DFT results

HSE run on tetragonal Ba3Ti2O7 [No. 139] finished: D_calc = 6.070 g/cc, mean distance to the closest neighbouring atom = 2.168 Å, lattice parameter along the a axis = 3.992 Å, lattice parameter c = 21.28 Å, mean radius of the first coordination shell around the barium site = 2.803 Å
r²SCAN run on Mn8B3C [P422] finished: D_calc = 7.908 g/cc, mean distance to the closest neighbouring atom = 2.094 Å, lattice parameter along the a axis = 4.989 Å, lattice parameter c = 4.083 Å, B–neighbour distance averaged over the 10 closest atoms = 2.121 Å, C–neighbour distance averaged over the 10 closest atoms = 2.104 Å
r²SCAN run on tetragonal Al2SiS [No. 122] finished: D_calc = 2.188 g/cc, mean distance to the closest neighbouring atom = 2.409 Å, lattice parameter along the a axis = 5.545 Å, lattice parameter c = 11.27 Å, average S-site bond length (4 nearest neighbors) = 2.424 Å
r²SCAN run on trigonal In2GaPAs2 [No. 156] finished: D_calc = 5.178 g/cc, mean distance to the closest neighbouring atom = 2.513 Å, lattice parameter along the a axis = 4.168 Å, lattice parameter c = 10.24 Å, average As-site bond length (4 nearest neighbors) = 2.556 Å